Calculated properties

r2SCAN+rVV10 predicts that one Ar atom in a-GeO2 (at one cell's bottleneck, in a ring of 11 Ge and 11 O atoms, centred 1.79 Å from the nearest atom of the undisturbed glass, closest contact Ar to O 2.65 Å, at the transition state) (remark: a learned potential made the glass) has a highest harmonic normal-mode frequency of the gas species with the glass network fixed of 220 cm-1 and a 2nd highest harmonic frequency of the guest (host atoms fixed) of 170 cm-1.
r2SCAN+rVV10 predicts that one CO2 molecule in a-As2Se3 (at one cell's bottleneck, in a ring of 9 As and 8 Se atoms, centred 2.72 Å from the nearest atom of the undisturbed glass, closest contact O to As 2.80 Å, at the transition state) (remark: a learned potential made the glass; a lower path may be missing) has a 7th highest harmonic normal-mode frequency of the gas species with the glass network fixed of 160 cm-1 and a 8th highest harmonic normal-mode frequency of the gas species with the glass network fixed of 130 cm-1.
r2SCAN+rVV10 predicts that one triplet O2 molecule in a-Ga2O3 (static geometry at the minimum-energy site of one simulation cell, centre 2.59 Å from the closest atom of the guest-free glass, closest contact O···O = 2.58 Å) (remark: a learned potential made the glass; the search can miss sites where the gas takes an electron or reacts) has a highest harmonic normal-mode frequency of the gas species with the glass network fixed of 1600 cm-1, a 2nd highest harmonic frequency of the guest (host atoms fixed) of 200 cm-1, an ω_harm of the guest (3rd highest mode, fixed host) of 160 cm-1, a 4th highest harmonic normal-mode frequency of the gas species with the glass network fixed of 160 cm-1, a 5th highest harmonic normal-mode frequency of the gas species with the glass network fixed of 120 cm-1 and a 6th highest harmonic normal-mode frequency of the gas species with the glass network fixed of 80 cm-1.
r2SCAN+rVV10 gives one Cl2 molecule in a-SiO2 (normal density, bond-switching model) (at rest in the deepest energy well of a single cell, centered 2.79 Å from the closest atom of the undisturbed matrix, with a closest contact of 3.02 Å between Cl and O) (remark: the glass is a bond-switching model) a highest harmonic normal-mode frequency of the gas species with the glass network fixed of 550 cm-1, a 2nd highest harmonic frequency of the guest (host atoms fixed) of 160 cm-1, an ω_harm of the guest (3rd highest mode, fixed host) of 120 cm-1, a 4th highest harmonic normal-mode frequency of the gas species with the glass network fixed of 90 cm-1, a 5th highest harmonic normal-mode frequency of the gas species with the glass network fixed of 70 cm-1 and a 6th highest harmonic normal-mode frequency of the gas species with the glass network fixed of 60 cm-1.
r2SCAN+rVV10 gives one N2 molecule in BSG (Si30B8O72, B:Si = 4:15) (at one cell's bottleneck, in a ring of 7 Si, 3 B and 10 O atoms, centred 2.42 Å from the nearest atom of the undisturbed glass, closest contact N to B 2.66 Å, at the transition state) (remark: the glass is a bond-switching model) a highest harmonic normal-mode frequency of the gas species with the glass network fixed of 2490 cm-1, a 2nd highest harmonic frequency of the guest (host atoms fixed) of 240 cm-1, an ω_harm of the guest (3rd highest mode, fixed host) of 200 cm-1, a 4th highest harmonic normal-mode frequency of the gas species with the glass network fixed of 110 cm-1 and a 5th highest harmonic normal-mode frequency of the gas species with the glass network fixed of 90 cm-1.
r2SCAN+rVV10 predicts that one He atom in amorphous Y2Si2O7 (at one cell's bottleneck, in a ring of 3 Y and 3 O atoms, centred 1.88 Å from the nearest atom of the undisturbed glass, closest contact He to O 2.09 Å, at the transition state) (remark: a learned potential made the glass; bonds of the glass change) has a highest harmonic normal-mode frequency of the gas species with the glass network fixed of 670 cm-1 and a 2nd highest harmonic frequency of the guest (host atoms fixed) of 590 cm-1.
r2SCAN+rVV10 gives one CH4 molecule in amorphous GeSe2 (at one cell's bottleneck, centred 2.13 Å from the nearest atom of the undisturbed glass, closest contact H to Se 2.56 Å, at the transition state) (remark: a learned potential made the glass) a 7th highest harmonic normal-mode frequency of the gas species with the glass network fixed of 1330 cm-1, a 8th highest harmonic normal-mode frequency of the gas species with the glass network fixed of 1310 cm-1, a 9th highest harmonic normal-mode frequency of the gas species with the glass network fixed of 1290 cm-1, a 10th highest harmonic normal-mode frequency of the gas species with the glass network fixed of 360 cm-1, a 11th highest harmonic normal-mode frequency of the gas species with the glass network fixed of 310 cm-1 and a 12th highest harmonic normal-mode frequency of the gas species with the glass network fixed of 290 cm-1.
r2SCAN+rVV10 gives one H2O molecule in a-TiO2 (at one cell's bottleneck, in a ring of 7 Ti and 7 O atoms, centred 1.6 Å from the nearest atom of the undisturbed glass, closest contact H to O 1.48 Å, at the transition state) (remark: a learned potential made the glass; bonds of the glass change; for the intact gas, which may also react with the glass; a lower path may be missing) a 7th highest harmonic normal-mode frequency of the gas species with the glass network fixed of 560 cm-1 and a 8th highest harmonic normal-mode frequency of the gas species with the glass network fixed of 370 cm-1.